Task: estimate the r²SCAN result for Ag2IrMg6 (P-3m1) (on the lattice of Mg6IrRh2).
Answer: avg. NN distance r_NN 2.683 Å and mean Ag-site bond distance (CN = 14) 2.952 Å

Q: What does PET-OMat-S (machine-learned potential) give for Bi2LaLi2Na (P-3m1)?
A: The bulk modulus is 33 GPa.

Q: What does r²SCAN+SOC give for Pt2Co (Immm)?
A: The density of states N(E) averaged over approximately E_F ± 0.2 eV is 0.770 states/eV per atom, the highest spin magnetic moment among all atomic sites is 2.152 Bohr magnetons and the largest orbital moment magnitude on any atom is 0.055 Bohr magnetons.

Q: What does LDA give for NiYGe2 (R-3m)?
A: The density of states N(E) averaged over approximately E_F ± 0.2 eV is 0.329 states/eV per atom and the average band velocity magnitude at E_F is 5.988 10⁵ m/s.

Q: What does r²SCAN give for CdZn4Te5 (P3m1) (-2% biaxial strain in the (0001) plane)?
A: The elastic strain energy is 7.454 meV/atom and the average in-plane stress (σ_xx + σ_yy)/2 (tensile > 0) is -2.062 GPa.

Task: estimate the AM05 result for AgBGeO4 (I-4).
Answer: theoretical VBM–CBM gap 1.88 eV

Q: What does BEEF-vdW give for Cd3BeTe4 (P-43m)?
A: The maximum zone-centre vibrational frequency of the computational cell is 370.0 cm^-1.

Q: What does r²SCAN+D3(BJ)-ATM give for LaGaOS2 (Pca21) (remark: doubtful: it includes the strain energy of another functional's geometry)?
A: The formation energy from the elements is -2.23 eV atom⁻¹.

Task: estimate the GGA-PBEsol result for In2SiGeO7 (P21).
Answer: atomic volume 12.4 A^3/atom

Task: estimate the HSE result for Sn2ClF5 (I4mm) (on the lattice of Pb2ClF5).
Answer: lowest ω_opt(Γ) (< 0 if imaginary) 22.07 cm^-1

Q: What does GGA-PBEsol give for LaIrAs2 (R-3m)?
A: The formation energy from the elements is -0.94 eV atom⁻¹.

Q: What does PET-OMat-S (machine-learned potential) give for Sr4SeS3 (Pm-3m)?
A: The polycrystalline shear wave velocity is 2.842 km/s and the θ_D from elastic constants is 305.5 K.